| compound | space group | system | functional | remark | work function [eV] |
|---|---|---|---|---|---|
| Au₄Y (110) surface | C2/m | film thickness 10.6 Å | LDA | - | 4.9 |
| HfZrS2Te2 | - | Sb substituting for Te in a sheet, 25% Sb | HSE06 | doubtful | 5.5 |
| Cu₄PtRh (110) surface | P4/mmm | film thickness 3.8 Å | PBEsol | - | 5.2 |
| FeRuSrGe₂ (100) surface | I4̄m2 | film thickness 8.2 Å | r2SCAN | - | 3.9 |
| Mg3La4Sc | P4/mmm | (110) surface, 13.7 Å film | r2SCAN | doubtful: the cells may differ in a second way, such as a distortion that only some of them made, so their differences needn't come from the stated change | 3.0 |
| La₂Mg₃Ba (110) surface | P4/mmm | film thickness 11.3 Å | PBEsol | - | 2.9 |
| AlCuIrRu (110) surface | P4mm | film thickness 10.1 Å | vdW-DF-cx | - | 5.0 |
| RhNb | - | (001)-cut slab, with a thickness of about 11 Å | optB86b-vdW+SOC | - | 4.5 |